When SiGe (Ama2) (-0.8% uniaxial strain along [100]) is calculated with PET-MAD-S 1.6 (machine-learned potential), the total energy per atom referenced to zero strain is 0.536 meV/atom and the tension-positive uniaxial stress is -1.007 GPa.
When delta-WN (under biaxial strain of +1% in the (0001) plane) is calculated with PET-MAD-S 1.6 (machine-learned potential), the total energy per atom referenced to zero strain is 3.277 meV/atom and the half-trace of the in-plane stress tensor (compression negative) is 5.003 GPa.
We ran EAM (force field) on CrB-type ZrCu (under biaxial strain of +1.5% in the (100) plane) (remark: doubtful: it relaxed to a cell whose proportions differ from the given one's by over 8%) and found that its total energy per atom referenced to zero strain is 4.456 meV/atom and its half-trace of the in-plane stress tensor (compression negative) is 2.661 GPa.
We ran EAM (force field) on Cu₆NiPt (P4/mmm) (under biaxial strain of +4.5% in the (001) plane) and found that its total energy per atom referenced to zero strain is 15.53 meV/atom and its half-trace of the in-plane stress tensor (compression negative) is 3.865 GPa.